First-principles data

Zr3Pt2NiGe3 (P3m1), -1% biaxial strain in the (11-20) plane; PBEsol; hole mass (harmonic mean over directions): 0.524 m_e; energy relative to the unstrained cell: 3.140 meV/atom; mean in-plane stress, positive in tension: -2.788 GPa
GeSiC (Ima2), at 3 GPa; r2SCAN; volume: 13.3 Å³/atom
Rh₂Pt₇ (Fmmm); SCAN+rVV10 (remark: doubtful: it includes the strain energy of another functional's geometry); formation energy: -0.03 eV/atom
WIr₃Co₂ (C2/m), -0.75% strain applied along the [001] axis; PBEsol; volume: 13.2 Å³/atom
FeIr₄Zn₂Sn (P4/mmm); MACE-MPA-0 (machine-learned potential) (remark: doubtful: it relaxed to a cell whose proportions differ from the given one's by over 8%); volume: 14.7 Å³/atom
W₃S₂Se₄ (P3m1), +1% strain applied along the [112̄0] axis; rev-vdW-DF2; volume: 20.4 Å³/atom
C₄H₁₂Br₄FeP (F4̄3m); LDA; calculated band gap: 0.97 eV
ThSi2-type PuSi₂; HISS (remark: not the ground state); density of states within about 0.2 eV of the Fermi level: 0.416 states/eV per atom; spin polarisation near the Fermi level: -2.45 %; largest spin moment on one atom: 4.702 μB
Cs₂Ag₂HfSe₄ (C222); SCAN; calculated band gap: 2.22 eV
Mn2PtIn3 (P4/mmm), on the lattice of Mn2NiIn3; LDA; net magnetic moment: 0.96 μB/atom
Pb₃Ti₂SnO₉ (Cm); PBEsol; formation energy: -2.10 eV/atom
HfCrAl₆ (P4/mmm); PET-OMat-S (machine-learned potential); shear modulus (Hill average): 81.33 GPa; Young's modulus (Hill average): 193.2 GPa; elastic constant C11: 185.5 GPa; elastic constant C12: 62.81 GPa; elastic constant C13: 54.79 GPa; elastic constant C33: 213.8 GPa
AlBAs₂ (R3m); PET-MAD-S 1.6 (machine-learned potential); shear modulus (Hill average): 60.98 GPa; Young's modulus (Hill average): 149.8 GPa; elastic constant C11: 164.7 GPa; elastic constant C12: 34.08 GPa; elastic constant C13: 54.11 GPa; elastic constant C33: 229.8 GPa
MgTi₂TaO₆ (R3), ε_biax = +1.6% in the (0001) plane; PBEsol (remark: doubtful: the average over energy may be far from the value at the Fermi level itself, and can even change the other way); density of states within about 0.2 eV of the Fermi level: 0.453 states/eV per atom
Zn₂SbTi₃O₈ (R3̄m), ε_biax = +1% in the (101̄0) plane; HSE06; volume: 11.5 Å³/atom
MnPdO₄ (P2₁/c); AM05; net magnetic moment: 0.00 μB/atom
In2Ge (Fm-3m); SCAN; mean Fermi velocity: 8.883 10⁵ m/s
SnGeSeTe (R3m), ε_biax = +2% in the (101̄0) plane; mBEEF; volume: 28.0 Å³/atom
ZnS₂O₇ (P1̄); DD-PBE0; calculated band gap: 9.26 eV
TaNbZr₂Se₆Te₂ (P3m1); r²SCAN+rVV10; formation energy: -1.11 eV/atom
TiMn₂Al (P4/mmm); PBEsol; orbital moment of the most magnetic element: 0.030 μB
MgCd3Te4 (I-42m), -1.5% biaxial strain in the (110) plane; PBEsol; mean electron effective mass: 0.09 m_e
CsCdCl2Br (P4/mmm); BLYP; shear modulus (Hill average): 11.22 GPa; Young's modulus (Hill average): 29.10 GPa; elastic constant C11: 42.76 GPa; elastic constant C12: 16.65 GPa; elastic constant C13: 13.63 GPa
Cu2HgSiSeTe3 (Cm), Cm order with 50% unlike pairs; PBEsol; calculated band gap: 0.00 eV
MoB (I41/amd), -4.5% uniaxial strain along [001]; r²SCAN+D3(BJ); density of states within about 0.2 eV of the Fermi level: 0.308 states/eV per atom; energy relative to the unstrained cell: 35.29 meV/atom; uniaxial stress, positive in tension: -25.80 GPa
Sr2La2CuAgO8 (Amm2); PBEsol; density of states within about 0.4 eV of the Fermi level: 0.231 states/eV per atom
Ru₃ZnSi₂ (P4/mmm), under an applied pressure of 6 GPa; PBEsol; density of states within about 0.2 eV of the Fermi level: 0.616 states/eV per atom
Sr₂Mn₂OSe₂F₂ (I4/mmm), ferromagnetic (101) sheets with alternating magnetization; r2SCAN; net magnetic moment: 0.00 μB/atom
TbNi₄Au (F4̄3m); PBEsol; density of states within about 0.2 eV of the Fermi level: 1.594 states/eV per atom; spin polarisation near the Fermi level: -57.22 %; largest spin moment on one atom: 5.908 μB
FeGe₄S₂Te₃ (Cm); PBEsol; density: 6.024 g/cm³; mean distance to the nearest neighbour: 2.626 Å; lattice constant a: 7.025 Å; lattice constant b: 3.891 Å; lattice constant c: 16.25 Å; β of the conventional cell: 100.0 °
V₂Al₅Fe (Cmmm), under an applied pressure of 10 GPa; PBEsol; density of states within about 0.2 eV of the Fermi level: 0.761 states/eV per atom; spin polarisation near the Fermi level: 1.46 %; largest spin moment on one atom: 2.265 μB
Zr₃S₂Te₂Se₂ (P1), P1 ordering, 40% unlike pairs; HSE06+D3(BJ) (remark: doubtful: it includes the strain energy of another functional's geometry); formation energy: -1.44 eV/atom